First-principles data

DD-r2SCAN gives the Mg_Sc–V_O center in cubic scandium(III) oxide [Ia-3, #206] (ground-state configuration in each charge state) (remark: not checked against measurements) an algebraically smallest eigenvalue of Pij, the elastic dipole tensor, in the -1 charge state with EF at the valence-band edge (positive if the crystal expands) of -1.9 eV, a second-largest principal value of the elastic dipole tensor Pij at q = -1 with the Fermi level at the valence band edge (positive sign for expansion) of -0.7 eV and a highest principal component of the elastic dipole tensor, P_max (charge state -1, Fermi level at the valence band maximum, positive for expansion of the host) of -0.1 eV. HSE06 gives Fe_Si in β-trisilicon tetranitride (ground-state configuration in each charge state) (remark: the spin is unsure; the supercell may bias an open shell's anisotropy; not checked against measurements) a lowest eigenvalue of the elastic dipole tensor in charge state 0 (positive for lattice expansion) of 10.0 eV, an intermediate principal elastic dipole component, charge 0 (sign convention: positive = expansive) of 10.5 eV and a highest principal component of the elastic dipole tensor, P_max (charge state 0, positive for expansion of the host) of 15.4 eV. HSE06 gives the Zn_Al–V_Al center in 2H-aluminium nitride (ground-state configuration in each charge state) (remark: the pair may not be bound; not checked against measurements) an algebraically smallest eigenvalue of Pij, the elastic dipole tensor, in the -2 charge state with EF at the valence-band edge (positive if the crystal expands) of -2.6 eV, a second-largest principal value of the elastic dipole tensor Pij at q = -2 with the Fermi level at the valence band edge (positive sign for expansion) of 18.8 eV and a highest principal component of the elastic dipole tensor, P_max (charge state -2, Fermi level at the valence band maximum, positive for expansion of the host) of 22.0 eV. r2SCAN gives Ge on Zr's site next to La on Zr's site in monoclinic ZrO2 [P21/c] (in its lowest form at each charge) (remark: the pair may not be bound; not checked against measurements) an algebraically smallest eigenvalue of Pij, the elastic dipole tensor, in the -3 charge state with EF at the valence-band edge (positive if the crystal expands) of 24.9 eV, a second-largest principal value of the elastic dipole tensor Pij at q = -3 with the Fermi level at the valence band edge (positive sign for expansion) of 29.6 eV and a highest principal component of the elastic dipole tensor, P_max (charge state -3, Fermi level at the valence band maximum, positive for expansion of the host) of 38.9 eV. DD-r2SCAN gives Ca_Sn in rutile stannic oxide [P42/mnm, #136] (ground-state configuration in each charge state) (remark: the supercell may bias an open shell's anisotropy; not checked against measurements) a lowest eigenvalue of the elastic dipole tensor in charge state 0 (positive for lattice expansion) of 11.4 eV, an intermediate principal elastic dipole component, charge 0 (sign convention: positive = expansive) of 18.8 eV and a highest principal component of the elastic dipole tensor, P_max (charge state 0, positive for expansion of the host) of 23.8 eV. HSE06 predicts that B on Si's site next to interstitial K in alpha-quartz SiO2 [P3221] (in its lowest form at each charge) (remark: the supercell may bias an open shell's anisotropy; not checked against measurements) has an algebraically smallest eigenvalue of Pij, the elastic dipole tensor, in the +1 charge state with EF at the valence-band edge (positive if the crystal expands) of -3.1 eV, a second-largest principal value of the elastic dipole tensor Pij at q = +1 with the Fermi level at the valence band edge (positive sign for expansion) of 9.0 eV and a highest principal component of the elastic dipole tensor, P_max (charge state +1, Fermi level at the valence band maximum, positive for expansion of the host) of 15.4 eV. r2SCAN predicts that Be at the Si position next to vanadium at the Si position in 4H-carborundum (ground-state configuration in each charge state) (remark: not checked against measurements) has an algebraically smallest eigenvalue of Pij, the elastic dipole tensor, in the -1 charge state with EF at the valence-band edge (positive if the crystal expands) of -0.9 eV, a second-largest principal value of the elastic dipole tensor Pij at q = -1 with the Fermi level at the valence band edge (positive sign for expansion) of 1.5 eV and a highest principal component of the elastic dipole tensor, P_max (charge state -1, Fermi level at the valence band maximum, positive for expansion of the host) of 3.6 eV. DD-r2SCAN gives the N_O–Na_Mg center in B1 magnesia (ground-state configuration in each charge state) (remark: the supercell may bias an open shell's anisotropy; not checked against measurements) a lowest eigenvalue of the elastic dipole tensor in charge state 0 (positive for lattice expansion) of 6.0 eV, an intermediate principal elastic dipole component, charge 0 (sign convention: positive = expansive) of 8.5 eV and a highest principal component of the elastic dipole tensor, P_max (charge state 0, positive for expansion of the host) of 13.0 eV. r2SCAN gives the Al_Hf–Si_Hf center in baddeleyite-type hafnium dioxide (ground-state configuration in each charge state) (remark: not checked against measurements) an algebraically smallest eigenvalue of Pij, the elastic dipole tensor, in the -1 charge state with EF at the valence-band edge (positive if the crystal expands) of -20.1 eV, a second-largest principal value of the elastic dipole tensor Pij at q = -1 with the Fermi level at the valence band edge (positive sign for expansion) of -6.9 eV and a highest principal component of the elastic dipole tensor, P_max (charge state -1, Fermi level at the valence band maximum, positive for expansion of the host) of 5.3 eV. r2SCAN predicts that Si_i in cubic yttrium(III) oxide [Ia-3, #206] (in the lowest-energy configuration along its migration path) (remark: a rival form or path lies close; not checked against measurements) has a lowest eigenvalue of the elastic dipole tensor in charge state 0 (positive for lattice expansion) of 7.0 eV, an intermediate principal elastic dipole component, charge 0 (sign convention: positive = expansive) of 15.8 eV and a highest principal component of the elastic dipole tensor, P_max (charge state 0, positive for expansion of the host) of 22.6 eV. HSE06 predicts that vanadium (V, which isn't a vacancy) on Al's site in rhombohedral LaAlO3 [R-3c] (in its lowest form at each charge) (remark: rough, as the host's stress is far from linear; not checked against measurements) has an algebraically smallest eigenvalue of Pij, the elastic dipole tensor, in the +2 charge state with EF at the valence-band edge (positive if the crystal expands) of 2.7 eV, a second-largest principal value of the elastic dipole tensor Pij at q = +2 with the Fermi level at the valence band edge (positive sign for expansion) of 2.7 eV and a highest principal component of the elastic dipole tensor, P_max (charge state +2, Fermi level at the valence band maximum, positive for expansion of the host) of 3.0 eV. HSEsol gives the B_Si–P_Si center in zircon-type hafnium orthosilicate (ground-state configuration in each charge state) (remark: not checked against measurements) a lowest eigenvalue of the elastic dipole tensor in charge state 0 (positive for lattice expansion) of -20.9 eV, an intermediate principal elastic dipole component, charge 0 (sign convention: positive = expansive) of -11.2 eV and a highest principal component of the elastic dipole tensor, P_max (charge state 0, positive for expansion of the host) of -10.9 eV.